First-principles data

## LiSr2AgO4 (lithium strontium silver oxide) (space group No. 123)
DFT (r2SCAN) results
remark: doubtful
mean high-frequency relative permittivity: 4.387
mean long-wavelength refractive index: 2.095

## lithium selenoindate (space group No. 166)
TM results
formation energy: -0.87 eV/atom

## ordered MgMnSi0.25Ge0.75 (space group No. 107)
DFT (r2SCAN) results
mass density: 4.496 g/cm³
average distance from each atom to its closest neighbor: 2.591 Å
unit-cell parameter a: 5.662 Å
c-axis length: 12.97 Å
mean interatomic distance between silicon and its 4 nearest neighbouring atoms: 2.492 Å
mean interatomic distance between germanium and its 4 nearest neighbouring atoms: 2.561 Å

## ordered Cd0.5Mg0.5S (space group No. 31), +2.4% uniaxial strain along [001]
hybrid DFT (HSE06) results
computed band-gap energy: 2.94 eV

## CdZn4S5 (space group R3m), +3.6% shear strain between [0001] and [11-20]
DFT (PBEsol) results
lowest zone-centre optic mode frequency (negative when imaginary): 38.15 1/cm

## PbSnS2 (lead tin sulfide) (space group No. 38)
r²SCAN+rVV10 results
lowest zone-centre optic mode frequency (negative when imaginary): -91.77 1/cm

## ordered BaZr0.5Ti0.5N2 (space group No. 99)
SevenNet-l3i5 (machine-learned potential) results
formation energy: -1.31 eV/atom

## ordered Mg0.75Zn0.25Se (space group No. 166)
hybrid DFT (HSE06) results
computed band-gap energy: 1.75 eV